1. diamond(100)-(2×1), with one F on each dimer atom, etch step (*C)2CF2 + H(g) → (*C)CHF2 + *C• (H• breaking the C-C back bond; once the site has reacted with 1 F2), 1.01 nm² cell: HSE06-D3(BJ)//r2SCAN+rVV10 (remark: this method missed its lab check on barriers; semilocal DFT tends to lower or remove radicals' barriers) activation barrier (from the adsorbed state) 1.65 eV, transition-state energy (relative to the separated reactants) 1.64 eV, reverse barrier 3.79 eV, overall barrier (largest rise from any state to a later one) 1.65 eV
2. Al3Os2 (space group #139), freestanding 1.1 nm (110) film, 5-atomic-layer-thick film: DFT (r2SCAN) density of states at the Fermi level 0.702 states/(eV atom)
3. zinc-blende Si0.5Ge0.5, interstitial F complexed with interstitial O (F_{i}–O_{i}), an ordered alloy, charge 0, spin 1/2, about Cs symmetry, nucleus: O with 1 Si at 1.62 Å and 1 Ge at 1.86 Å, part of the defect, 2.61 Å from the atom with the most spin: r2SCAN on HSE06 geometries (remark: this charge is never the stable one; sensitive to the k-mesh) quadrupole coupling eQVzz/h of ¹⁷O -5.34 MHz, net spin on the atom (in its Voronoi cell) 0.042 electrons
4. hydroxylated α-Al2O3(0001), with 15.3 bridging OH per nm², band of the O-H stretch of OH bonded to two Al (the higher in wavenumber of 2 such; 2 modes per cell) at the reacting site before the step O-H* + RuCp2 → O-Ru(C5H5)* + CpH, 1.4 nm² cell: r2SCAN+rVV10 (remark: not checked against measurements) infrared intensity (per cell, field normal to the surface) 25 km/mol
5. the reaction H2* + Cl* → HCl* + H* on Si-terminated MnP-type RhSi(011) (axes b < a < c) precovered with 8.8 Cl per nm², 1.58 nm² cell: harmonic transition-state theory on RPBE//rev-vdW-DF2 log10 of the forward rate constant in s⁻¹ (200 °C, per site at unit coverages) 7.2, log10 of the forward rate constant in s⁻¹ (300 °C, per site at unit coverages) 8.2, log10 of the forward rate constant in s⁻¹ (400 °C, per site at unit coverages) 8.9, log10 of the backward rate constant in s⁻¹ (300 °C, per site at unit coverages) 7.3
6. amorphous In-Ga-Zn oxide (In:Ga:Zn = 4:1:1), O atom (bonded to 1 In, 1 Ga and 1 Zn; 3.70 Å from the defect) at an O vacancy (charge 0; the missing O was bonded to 2 In, 1 Ga and 1 Zn; nearest metals Zn at 1.7 Å, Ga at 1.7 Å, In at 2.4 Å, In at 2.4 Å and Ga at 3.3 Å): DFT (r2SCAN) (remark: such values missed their lab check; a learned potential made the glass) quadrupole coupling C_Q of ¹⁷O 5.42 MHz, field-gradient asymmetry η 0.65
7. dissociation of adsorbed AlF2 into adsorbed AlF and F on Rh(100): RPBE//rev-vdW-DF2 activation barrier from the adsorbed reactant 0.88 eV
8. outward diffusion of C at the Si-terminated C49-TiSi2(021) surface, axes a < c < b, 1.2 C atoms/nm², from its most stable site up to 2.37 Å deep to that on the surface: r2SCAN+rVV10 + harmonic transition-state theory on rescaled rev-vdW-DF2 geometries and vibrations (remark: not checked against measurements; the real surface would probably be partly covered by its own adatoms) log10 of the rate constant in s⁻¹ (200 °C) 5.5, log10 of the rate constant in s⁻¹ (300 °C) 6.8, log10 of the rate constant in s⁻¹ (400 °C) 7.8
9. amorphous Ga-Zn oxide (Ga:Zn = 5:1), O atom (bonded to 2 Ga and 1 Zn; 2.66 Å from the defect) at an O vacancy holding one H (charge -1; as H on metal; the missing O was bonded to 2 Ga and 1 Zn; nearest metals Ga at 1.6 Å, Ga at 1.6 Å, Zn at 2.3 Å, Ga at 2.9 Å and Ga at 3.1 Å): DFT (r2SCAN) (remark: such values missed their lab check; a learned potential made the glass; metals trap two of the electrons) quadrupole coupling C_Q of ¹⁷O 5.70 MHz, field-gradient asymmetry η 0.57
10. InGaZnO4 quenched into the amorphous state at 3 K ps⁻¹, O atom (bonded to 2 In, 1 Ga and 1 Zn; 2.91 Å from the defect) at an O vacancy with one H 2.2 Å away (charge -1; as H on metal; the missing O was bonded to 2 Ga and 1 Zn; the metals nearest to the vacant site are Ga at 1.6 Å, Ga at 1.6 Å, Zn at 2.1 Å, Ga at 3.2 Å and Zn at 3.4 Å): LAK on r2SCAN geometries (remark: such values missed their lab check; a learned potential made the glass; metals trap two of the electrons, and in HSE06 such forms are almost never as stable as charge +1; the sign means little, as η is near 1) quadrupole coupling C_Q of ¹⁷O 2.28 MHz
11. dissociation of adsorbed CHCHCHCHCCH into adsorbed CHCHCCHCCH and H on Ir(100): RPBE//rev-vdW-DF2 activation barrier from the adsorbed reactant 0.75 eV
12. amorphous In-Ga-Zn oxide (In:Ga:Zn = 1:4:1), Ga atom (neighbours O at 1.85, 1.88 and 1.90 Å; H at 2.07 Å; nearest metal Ga at 2.92 Å; 1.83 Å from the defect) with the most spin in its sphere at an O vacancy holding one H (charge 0; as H on metal; the missing O was bonded to 2 Ga and 1 Zn; nearest metals Ga at 1.8 Å, Ga at 1.9 Å, Zn at 2.1 Å, Zn at 3.5 Å and In at 3.7 Å): HSE06 on r2SCAN geometries (remark: not checked against measurements; a learned potential made the glass; it may ionize in a larger cell; this method's Ga and In couplings were 30 to 70% too small in two measured radicals; the isotropic part lacks core polarization; this form is never the stable one in HSE06) isotropic ⁶⁹Ga hyperfine coupling 2840 MHz, principal ⁶⁹Ga hyperfine value (smallest in size) 2772 MHz, principal ⁶⁹Ga hyperfine value (middle in size) 2775 MHz, principal ⁶⁹Ga hyperfine value (largest in size) 2971 MHz
13. near-interfacial H_i defect in a heterostructure of HfO2/SiO2 on Si0.75Ge0.25(001) epitaxially strained to Si, 1.4 Å into amorphous SiO2 from interface 1, the upper Si0.75Ge0.25(001) face against SiO2, bonded to 2 Si at charge +1 and to 1 Si at charge -1: HISS (remark: one site in one model; its rebonding leaves an atom further out short of a bond; the same calculation in HSE06 missed its lab check) transition level above valence band of Si0.75Ge0.25 (0/-1) 0.92 eV
14. clean (0001) surface of ruthenium, C atom (bonded to 3 H and C; one of 3 alike) of intact adsorbed (2,4-dimethylpentadienyl)(ethylcyclopentadienyl)ruthenium, coverage = 0.99/nm2: RPBE ΔSCF on r2SCAN+rVV10 geometries (remark: not checked against measurements; partly dissociated, with a bond stretched by over 18%) core-level C 1s binding-energy shift (relative to C bonded to 3 H and C in gaseous Ru(EtCp)(dmpd), C-C 1.50 Å, after adding the adsorbate-free surface's work function) -0.29 eV
15. gaseous W(PF3), name: (trifluorophosphine)tungsten: G0W0@ωB97X-D3(BJ)//ωB97X-D3(BJ) (remark: not checked against measurements; a ground state's spin is unsure) binding energy of occupied level 13 (counted from the highest, with levels of like energy grouped) 17.8 eV, binding energy of occupied level 14 (counted from the highest, with levels of like energy grouped) 18.5 eV, binding energy of occupied level 15 (counted from the highest, with levels of like energy grouped) 21.7 eV, binding energy of occupied level 16 (counted from the highest, with levels of like energy grouped) 37.3 eV, binding energy of occupied level 17 (counted from the highest, with levels of like energy grouped) 38.8 eV
16. gas-phase dissociative ionization e⁻ + Sn(iPr)(NMe2)3 → Sn(iPr)(NMe2)2 + NMe2⁺ (rearranged) + 2 e⁻: ωB97M-V//ωB97X-D3(BJ) (remark: not checked against measurements) thermochemical threshold energy at 0 K 8.29 eV
17. amorphous In-Ga oxide (In:Ga = 1:5), O atom (bonded to 3 Ga at 1.83 to 2.02 Å), defect-free, quenched sample 8: r2SCAN with semicore states (remark: such values missed their lab check; a learned potential made the glass) quadrupole coupling C_Q of ¹⁷O 5.30 MHz
18. AlN(10-10) passivated with one OH group on every outermost Al and one H atom on every outermost N, band of the antisymmetric Al-N stretch of NH bonded to three Al (9 modes per cell), supercell cross-section 0.9 nm²: r2SCAN+rVV10 (remark: not checked against measurements) infrared intensity (per cell, field normal to the surface) 1.9 km/mol
19. amorphous In-Ga-Zn oxide (In:Ga:Zn = 1:3:6), Zn atom (bonded to 4 O; 2.03 Å from the defect) at an O vacancy (charge +2; the missing O was bonded to 1 Ga and 3 Zn; nearest metals Zn at 2.0 Å, Zn at 2.5 Å, Zn at 2.8 Å, Zn at 2.8 Å and Ga at 3.0 Å): DFT (r2SCAN) (remark: such values missed their lab check; a learned potential made the glass; includes a lasting rearrangement of the glass) quadrupole coupling C_Q of ⁶⁷Zn 35.9 MHz, field-gradient asymmetry η 0.33
20. gallium mononitride (GaN), substitutional Ca on the Ga site complexed with interstitial F (Ca_{Ga}–F_{i}), charge -1, C1 symmetry, local vibrational mode: the 3rd highest of 9, mostly of atoms other than the defect's F: HSE06 at r2SCAN's lattice (remark: may lie within the host's longitudinal optical band) harmonic wavenumber 745 cm-1
21. polar orthorhombic (Pca21) HfO2 with Y on 12.5% of the cation sites and compensating vacancies on 3.12% of the O sites, with the dopants filling adjacent cation planes in turn, normal to the polar phase's c axis, stress-free, Hf28Y4O62 cell, lowest unconstrained path found for polarization reversal in 32 formula units: DFT (PBEsol) (remark: not checked against measurements; a more distorted form of the stress-free polar phase is lower) switching barrier 18.6 meV per formula unit
22. 3R-molybdenum(IV) sulfide, interstitial Mn (Mn_{i}): hybrid DFT (HSE06) distance from the Mn atom to its nearest neighbour, S (charge +2) 2.44 Å, distance from the Mn atom to its nearest neighbour, S (charge +1) 2.43 Å, distance from the Mn atom to its nearest neighbour, S (charge 0) 2.41 Å
23. P at the Mo(110)/N-terminated wurtzite AlN(000-1) coincidence interface, most open Mo site, solute density 1/0.84 nm⁻², coincidence cell 6:5, twist 19.5°, ε(AlN) = 1.4%, -0.6%: DFT (r2SCAN) (remark: not checked against measurements; an idealized interface, with no sites tried inside the AlN) segregation energy from a substitutional site in bulk Mo (negative if bound) 0.10 eV
24. amorphous In-Zn oxide (In:Zn = 2:1), In atom (bonded to 5 O and 1 H; to 5 O without the defect; 2.04 Å from the defect) at interstitial H (charge -1; as H on metal; nearest metals Zn at 1.7 Å, In at 2.0 Å, Zn at 2.5 Å, In at 3.1 Å and In at 3.3 Å): HSE06 on r2SCAN geometries (remark: such values missed their lab check, which had only other elements; a learned potential made the glass; usually not the lowest form at this charge; includes a lasting rearrangement of the glass) quadrupole coupling C_Q of ¹¹⁵In 153 MHz